Calculated properties

| Crystal | System | Theory | Remark | Result |
|---|---|---|---|---|
| bare TiN(100) | inhibitor layer of (dimethylamino)dimethyl(octyl)silane (bound by SiMe2(nOct)(NMe2) → SiC12H28N* + ½ H2), 1.78 nm² cell | optB88-vdW//r2SCAN+rVV10 | r2SCAN+rVV10 missed its lab check on layers' densities and losses; this layer may not form | saturation coverage, until sites run out or further molecules gain over 0.5 eV less than the first 1.1 molecules per nm² |
| clean Cu(111) surface | reaction Ru(EtCp)(dmpd) → C14H19Ru* + H* (by C-H scission; Ru(EtCp)(dmpd) = (2,4-dimethylpentadienyl)(ethylcyclopentadienyl)ruthenium) at a full inhibitor layer of 3-hexyne (bound by hexyne → C6H9* + ½ H2; 2.7 per nm²), 1.48 nm² supercell, gas pressure 10 Pa | transition-state theory on rev-vdW-DF2//r2SCAN+rVV10 | not checked against measurements; a product has no bond to the surface, and might desorb; an unconfirmed saddle; the inhibitors move aside, over an unknown barrier; with estimated vibrations | base-10 logarithm of the reverse rate coefficient in s⁻¹ at 250 °C 9.4 |
| amorphous HfO2 surface bearing 6.7 OH groups per nm² | reaction O-[C3H9Si]* + Y(MeCp)3 → O-Y(MeCp)2* + [C3H9Si]MeCp (Y(MeCp)3 = tris(methylcyclopentadienyl)yttrium) at a full inhibitor layer of (dimethylamino)trimethylsilane (bound by SiMe3(NMe2) + H* → SiC3H9* + C2H7N; 2.5 per nm²), less one molecule per cell,, 1.19 nm² supercell, gas pressure 10 Pa | transition-state theory on HSE06-D3(BJ)//r2SCAN+rVV10 | not checked against measurements; a higher saddle may lie on the way; a spectator ligand has slipped on or left its metal; one patch of a glass that a learned potential made; with estimated vibrations | log k (base 10, k in s⁻¹) for the surface reaction from the adsorbed state at 250 °C -24.4 |
| clean W(110) surface | reaction Hf(NMe2)4 → C8H23HfN4* + H* (by C-H scission; Hf(NMe2)4 = tetrakis(dimethylamido)hafnium) at a full inhibitor layer of 1-hexene (bound by BuCHCH2 → C6H11* + ½ H2; 3.4 per nm²), lateral cell area: 1.48 nm² | optB88-vdW//r2SCAN+rVV10 | not checked against measurements; the inhibitors move aside, over an unknown barrier | transition-state energy relative to the separated reactants 0.54 eV; ΔE‡ (from the adsorbed state) 1.68 eV; TS energy on the inhibited surface relative to that on the uninhibited surface, each at its best site 3.46 eV; adsorbed-product state energy with respect to the isolated reactants -0.33 eV |
| amorphous SiO2 surface bearing 4.1 OH groups per nm² | reaction [C6H5O3P]H* + Ru(EtCp)2 → [C6H5O3P]Ru(EtCp)* + EtCpH (Ru(EtCp)2 = bis(ethylcyclopentadienyl)ruthenium) at a full inhibitor layer of phenylphosphonic acid (bound by PhPO3H2 + OH* → PC6H6O3* + H2O; 3.4 per nm²), less one molecule per cell,, 1.45 nm² supercell, gas pressure 10 Pa | transition-state theory on ωB97M-V//r2SCAN+rVV10 | not checked against measurements; an unconfirmed saddle; one patch of a glass that a learned potential made; the separated products may be too high; the slab has a lower form; with estimated vibrations | log10 of the site-normalized net reaction rate in s⁻¹ at 150 °C, with competing channels neglected -27.3; log10 of the site-normalized net reaction rate in s⁻¹ at 250 °C, with competing channels neglected -22.8; log10 of the site-normalized net reaction rate in s⁻¹ at 350 °C, with competing channels neglected -19.6 |
| clean Ru(0001) surface | reaction CoCp2 → C10H9Co* + H* (by C-H scission; CoCp2 = bis(cyclopentadienyl)cobalt) at a full inhibitor layer of butanethiol (bound by BuSH → C4H9S* + ½ H2; 5.7 per nm²), less one molecule per cell,, lateral cell area: 1.57 nm² | rev-vdW-DF2//r2SCAN+rVV10 | not checked against measurements; the inhibitors move aside, over an unknown barrier | transition-state energy relative to the separated reactants 0.54 eV; ΔE‡ (from the adsorbed state) 1.00 eV; TS energy on the inhibited surface relative to that on the uninhibited surface, each at its best site 1.98 eV; adsorbed-product state energy with respect to the isolated reactants -0.28 eV |